First-principles data

SevenNet-0 (machine-learned potential) run on hexagonal LaPtAs (P63/mmc) finished: shear modulus (Hill average) = 21.90 GPa, Young's modulus (Hill average) = 61.10 GPa, elastic constant C11 = 160.2 GPa, elastic constant C12 = 120.8 GPa, elastic constant C13 = 69.58 GPa, elastic constant C33 = 97.54 GPa
PET-OMAD-S (machine-learned potential) run on cubic tungsten triselenide (Im-3) finished: shear modulus (Hill average) = 43.41 GPa, Young's modulus (Hill average) = 109.5 GPa, elastic constant C11 = 129.8 GPa, elastic constant C12 = 49.57 GPa, elastic constant C44 = 45.78 GPa, Poisson's ratio (Hill average) = 0.261
PET-OMat-S+D3(BJ) (machine-learned potential) run on trigonal MgBe7S5Se3 (P3m1) finished: shear modulus (Hill average) = 43.80 GPa, Young's modulus (Hill average) = 112.1 GPa, elastic constant C11 = 158.1 GPa, elastic constant C12 = 51.57 GPa, elastic constant C13 = 39.19 GPa, elastic constant C33 = 189.8 GPa
PBEsol run on CaMgTl2Br5Cl (P1) finished: shear modulus (Hill average) = 7.40 GPa, Young's modulus (Hill average) = 19.81 GPa, highest zone-centre vibration of the computed cell = 271.6 cm⁻¹, energy of mixing from CaMgTl2Cl6 and CaMgTl2Br6 in the R-3 structure = 0.067 meV/atom, Poisson's ratio (Hill average) = 0.338, longitudinal speed of sound in a polycrystal = 2.460 km/s
MACE-MPA-0 (machine-learned potential) run on trigonal Cd2Hg2SSe3 (P3m1) finished: shear modulus (Hill average) = 12.61 GPa, Young's modulus (Hill average) = 34.27 GPa, elastic constant C11 = 57.42 GPa, elastic constant C12 = 34.97 GPa, elastic constant C13 = 27.66 GPa, elastic constant C33 = 70.08 GPa
PBEsol run on tetragonal LiBTiO4 (I-4) finished: shear modulus (Hill average) = 39.77 GPa, Young's modulus (Hill average) = 100.3 GPa, elastic constant C11 = 119.0 GPa, elastic constant C12 = 39.52 GPa, elastic constant C13 = 50.05 GPa
PET-MAD-S 1.6 (machine-learned potential) run on monoclinic TiRh2Al3 (Pm) finished: shear modulus (Hill average) = 60.32 GPa, Young's modulus (Hill average) = 158.3 GPa, Poisson's ratio (Hill average) = 0.313, longitudinal speed of sound in a polycrystal = 5.915 km/s, transverse speed of sound in a polycrystal = 3.089 km/s, elastic Debye temperature = 420.5 K
PET-OMAD-S (machine-learned potential) run on Sn3Pb3S2Se4 (C2) finished: shear modulus (Hill average) = 22.84 GPa, Young's modulus (Hill average) = 59.55 GPa, highest zone-centre vibration of the computed cell = 192.6 cm⁻¹, Poisson's ratio (Hill average) = 0.304, longitudinal speed of sound in a polycrystal = 3.376 km/s, transverse speed of sound in a polycrystal = 1.792 km/s
SevenNet-l3i5 (machine-learned potential) run on orthorhombic RbBa2TaO5 (Immm) finished: shear modulus (Hill average) = 35.09 GPa, Young's modulus (Hill average) = 91.34 GPa, Poisson's ratio (Hill average) = 0.302, longitudinal speed of sound in a polycrystal = 4.461 km/s, transverse speed of sound in a polycrystal = 2.378 km/s, elastic Debye temperature = 299.2 K
MACE-MPA-0 (machine-learned potential) run on orthorhombic BaSrPt2O6 (Amm2) finished: shear modulus (Hill average) = 51.19 GPa, Young's modulus (Hill average) = 134.8 GPa, Poisson's ratio (Hill average) = 0.317, longitudinal speed of sound in a polycrystal = 4.689 km/s, transverse speed of sound in a polycrystal = 2.427 km/s, elastic Debye temperature = 339.0 K
PET-MAD-S 1.6 (machine-learned potential) run on monoclinic Ca2Cu4Se3S (Cm) finished: shear modulus (Hill average) = 28.79 GPa, Young's modulus (Hill average) = 75.78 GPa, highest zone-centre vibration of the computed cell = 270.1 cm⁻¹, energy of mixing from CaCu2S2 and CaCu2Se2 in the P-3m1 structure = 5.222 meV/atom, Poisson's ratio (Hill average) = 0.316, longitudinal speed of sound in a polycrystal = 4.500 km/s
PET-OMat-S (machine-learned potential) run on tetragonal HfNiSi (P4/nmm) finished: shear modulus (Hill average) = 86.26 GPa, Young's modulus (Hill average) = 220.3 GPa, elastic constant C11 = 233.1 GPa, elastic constant C12 = 107.1 GPa, elastic constant C13 = 133.8 GPa, elastic constant C33 = 278.4 GPa